Simulation summary

HISS predicts that N on O's site with added H near the interface of amorphous SiO2 on amorphous InGaZnO4 (1.3 Å into the amorphous SiO2 from interface 1) (remark: one site in one model; shallow levels aren't counted; the passivant doesn't stay bonded at the defect) has a stable charge state at the VBM of amorphous InGaZnO$_4$ of 1 e and a q at E$_F$ = E$_{CBM}$ of amorphous InGaZnO$_4$ of 0.00 e.